First-principles data

Formula & Space group & System & Theory & Remark & Substitution energy E$_{sub}$ [eV] \\
\hline
As1 Ga3 In1 P3 & #160 & point defect $\mathrm{Se_{As}}$, 1-in-4 replacement & hybrid DFT (HSE06) & doubtful: it includes the strain energy of another functional's geometry & 0.40 \\